Calculated properties

[BEEF-vdW] Ga₄Se₂Te₃S (space group P1, no. 1): energy of formation = -0.47 eV per atom
[PBEsol] Ba₂V₂Se₂OF₂ (space group I4/mmm, no. 139), under uniaxial strain of -0.75% in the [100] direction (remark: not the ground state; doubtful; without LO-TO splitting): top optical phonon = 485 cm⁻¹
[HSE06] TaNiSi (space group F4̄3m, no. 216), biaxially strained by +2% in the (001) plane: volume = 15.1 Å³ per atom
[r2SCAN] CaMg5Se6 (space group Cm): highest zone-centre vibration of the computed cell = 297.4 cm⁻¹, energy of mixing from MgSe and CaSe in the F-43m structure = 15.64 meV/atom
[PBEsol] CsI₂ (space group C2/m, no. 12), biaxially strained by +2% in the (100) plane: volume = 53.5 Å³ per atom
[PBEsol] Si₂CN₄ (space group Aea2, no. 41), under uniaxial strain of -2.4% in the [100] direction: lowest optical phonon at the zone centre (negative if imaginary) = 93.45 cm⁻¹
[GW (G0W0 from PBEsol)] rock-salt titanium(III) nitride (space group Fm3̄m, no. 225), biaxially strained by +2% in the (111) plane: density of states within about 0.2 eV of the Fermi level = 0.409 states/eV per atom, mean Fermi velocity = 7.333 10⁵ m/s
[PBEsol] full-Heusler TaFe₂Ga: density of states within about 0.2 eV of the Fermi level = 0.184 states/eV per atom, mean Fermi velocity = 1.804 10⁵ m/s
[PBEsol] HfZr3Sb2 (space group P1): bulk modulus = 119 GPa
[r2SCAN] CdSiAsN (space group I212121): energy of formation = -0.29 eV per atom
[HSE06+D3] phosphonium bromide (PH₄Br) (space group P4/nmm, no. 129): lattice constant a = 6.003 Å, lattice constant c = 4.355 Å, density = 2.432 g/cm³, mean distance to the nearest neighbour = 1.605 Å, shortest distance from Br to its first shell of neighbours = 2.625 Å, longest distance from Br to its first shell of neighbours = 2.625 Å [lab value: a = 6.042, c = 4.378 Å (tetragonal), density 2.38 g/cm³]
[PBEsol] GaAl₂P₃ (space group P3m1, no. 156), under uniaxial strain of +2% in the [0001] direction: volume = 20.6 Å³ per atom